Ba2AuSbS4 (Pmmm), at 1.5 GPa
functional: r2SCAN+D3(BJ)
average volume per atom: 27 Å³ per atom

W2MoReS8 (P-6m2)
functional: LDA
remark: doubtful: it includes the strain energy of another functional's geometry
E_f: -0.9 eV atom⁻¹

rhombohedral tungsten disulfide, -3% biaxial strain in the (0001) plane
functional: GW (G0W0@PBEsol)
computed energy gap: 1.4 eV
experiment: unstrained WS2 (3R, R3m): optical gap = 2.07 eV

MgZn4O5 (I-4m2), at 5 GPa
functional: PBEsol
average volume per atom: 11 Å³ per atom

platinum monogermanide (Pnma), on the lattice of NiGe
functional: PBEsol
electronic density of states near the Fermi level (within about 0.2 eV): 0.199 states/eV per atom

CaMgB8 (Pmn2_1)
functional: PBE
E_f: -0.2 eV atom⁻¹

Rb4Pd3Ni3S8 (C2), +2% biaxial strain in the (001) plane, other dimensions held
functional: PBEsol
remark: doubtful
average electron effective mass: 1.10 m0

AgInI2 (I4/mcm)
functional: HSE06@PBE
computed smallest direct gap: 1.274 eV

gallium nitride, -3% biaxial strain in the (11-20) plane
functional: MACE-MPA-0+D3(BJ) (machine-learned potential)
lowest zone-centre optic mode frequency (negative when imaginary): 130.6 cm^-1

Co2TiAl4 (Cm)
functional: WC
electronic density of states near the Fermi level (within about 0.2 eV): 0.631 states/eV per atom

Y4Sc2InGaN8 (Pm)
functional: HSE06
computed energy gap: 1.8 eV

bismuth (Fmmm)
functional: PBE+D3(BJ)
electronic density of states near the Fermi level (within about 0.4 eV): 0.570 states/eV per atom
largest normal-mode wavenumber at the simulation cell's Brillouin-zone center: 92.78 cm^-1